BiAsSTe$_{2}$ (space group R3m)
functional: DFT (LDA)
remark: doubtful: it includes the strain energy of another functional's geometry
ΔH$_{f}$: -0.15 eV per atom

zinc monoselenide (space group P4/nmm)
functional: DFT-r2SCAN
remark: doubtful: it includes the strain energy of another functional's geometry
ΔH$_{f}$: -0.65 eV per atom
observed: ZnSe (zincblende, F-43m): formation enthalpy -163.2 kJ/mol (300 K)

InBAl$_{4}$N$_{6}$ (space group P3m1)
functional: DFT (LDA)
remark: doubtful: it includes the strain energy of another functional's geometry
ΔH$_{f}$: -1.22 eV per atom

divanadium pentoxide (space group I4/mmm)
functional: LAK
remark: doubtful: it includes the strain energy of another functional's geometry
ΔH$_{f}$: -2.31 eV per atom
observed: V2O5 (Pmmn): formation enthalpy -373 kcal/mol (298 K)

Ga3AlAs2Sb2 (space group Pmm2)
functional: PBE+D3(BJ)
remark: doubtful: it includes the strain energy of another functional's geometry
ΔH$_{f}$: -0.18 eV per atom

Al$_{9}$WTaTi (space group Fmm2)
functional: PET-OMat-S (machine-learned potential)
ΔH$_{f}$: -0.30 eV per atom

HfTaC$_{2}$ (space group P-6m2)
functional: DFT-PBE
ΔH$_{f}$: -0.68 eV per atom

B2 FeCo (space group Pm-3m)
functional: DFT (LDA)
ΔH$_{f}$: 0.02 eV per atom